{"compound": "L12 MnNi3", "space_group": "Pm-3m", "system": "W substituting for Mn, 1 in 8", "method": "PBEsol", "substitution energy [eV]": -0.3}
{"compound": "orthorhombic TiPd martensite", "system": "Zr at the Ti position, 1 out of 16", "method": "HSE06", "remark": "doubtful: the cells may differ in a second way, such as a distortion that only some of them made, so their differences needn't come from the stated change", "substitution energy [eV]": -0.2}